crystal & space group & system & theory & remark & threshold Xe ion energy for any lasting displacement damage [eV] & minimum incident electron energy to transfer the threshold displacement energy (any surviving defect) [keV] \\
\hline
BN & F-43m & recoiling B atom, bonded to 4 N, 184-atom cell at 0 K, kicked along [-1 0.15 0.55], 46° from pointing at a bonded neighbour, on a line that passes 0.7 Å from the N atom 2.9 Å ahead & r2SCAN molecular dynamics & not checked against measurements; from the kinematics of one head-on collision with a free atom & 331 & 343 \\
disilicon dinitride oxide (Si2N2O) & - & primary N recoil, sinoite structure, axes c < b < a, bonded to 3 Si, 200-atom cell at 0 K, kicked along [0.24 -0.08 -1], 35° from pointing at a bonded neighbour, on a line that passes 1.0 Å from the Si atom 1.4 Å ahead & r2SCAN molecular dynamics & this method missed its lab check in oxides; from the kinematics of one head-on collision with a free atom & 56.5 & 113 \\